Simulation summary

## hydroxylated rutile SnO2(110), with 4.7 terminal OH and 4.7 bridging OH per nm², surface Sn atom (bonded to 5 O, and to O of the adsorbate; 1.9 Å below the adsorbate-free surface's top heavy atom) beside the adsorbed product of the step OH* + H2O2 → OOH* + H2O, coverage 0.78 per nm²
PBEsol ΔSCF on r2SCAN+rVV10 geometries results
remark: its lab check passed, but had no case like this; its calibration, in a metal, may not carry over; the product may have lower forms
core-level Sn 3d5/2 binding energy (from the vacuum level of the adsorbate-free surface, calibrated to one measured line): 491.75 eV

## pseudomorphic Si0.5Ge0.5/Si(001), Ge atom (bonded to 3 Si at 2.40 to 2.54 Å; 2.1 Å from the defect's centre; 2.1 Å into the Si0.5Ge0.5 from the interface) at a Si vacancy (charge 0; 0.7 Å into the Si0.5Ge0.5 from the interface) in a stack
HSE06 ΔSCF results
remark: atoms' shifts narrowly missed their lab check; one small model of the interface
core-level Ge 2p binding-energy shift (relative to the mean line inside the Si0.5Ge0.5 without the defect): -0.10 eV

## adsorbate-free Ti(0001), Cl atom (in Cl4Mo; bonded to Mo, and to 3 Ti of the surface; one of 3 alike) of the adsorbed product of the step MoCl5 → MoCl4* + Cl*, at a coverage of 0.84/nm²
PBEsol ΔSCF on r2SCAN+rVV10 geometries results
remark: not checked against measurements; the product may have lower forms
core-level Cl 2p3/2 binding-energy shift (relative to Cl bonded to H in gaseous HCl, after adding the adsorbate-free surface's work function): -2.86 eV

## clean monoclinic HfO2(001) surface, surface Hf atom (bonded to 5 O, and to 2 F of the adsorbate; 0.9 Å below the adsorbate-free surface's top heavy atom) beside intact adsorbed MoF6, at a coverage of 0.95/nm²
HSE06 ΔSCF on r2SCAN+rVV10 geometries results
remark: its lab check passed, but had no case like this; the surface is metastable, as it has a lower form; partly dissociated, with a bond stretched by over 18%; its calibration, in a metal, may not carry over; at best metastable, as a reacted form is lower; a bond of the surface opens; less sure for a transition metal in a compound
core-level Hf 4f7/2 binding energy (from the vacuum level of the adsorbate-free surface, calibrated to one measured line): 22.67 eV